DFT results

| compound | symmetry | case | functional | remark | result |
|---|---|---|---|---|---|
| Sr5Bi3 | P63/mcm | Ba substituting for Sr (3-fold site), 1 in 20 | r2SCAN | - | lattice constant a 9.756 Å; lattice constant c 7.592 Å; mean distance from the doped site to its 3 nearest neighbours 3.452 Å; change in volume per atom 0.892 % |
| scheelite-type ZrGeO4 | - | substitutional Fe on the Ge site (FeGe), 1 out of 8 | HSE06 | doubtful: it includes the strain energy of another functional's geometry | substitution energy 2.2 eV |
| Zn4PtY5(1 0 1) surface | P4/mmm | 13.8 Å thick film | r2SCAN | - | calculated band gap 0.0 eV |
| MgLa9Sn2 | P4/mmm | - | r²SCAN+SOC | - | density of states within about 0.4 eV of the Fermi level 1.228 states/eV per atom |